First-principles data

Rb3RuF6 in P-1 by r2SCAN → energy above the hull (EAH) 14 meV atom⁻¹, cohesive energy 3.99 eV atom⁻¹, theoretical density 4.16 g/cm³